Calculated properties

ErTi3Ni4 (P4/mmm)
functional: GGA-PBE
energy of formation: -0.33 eV per atom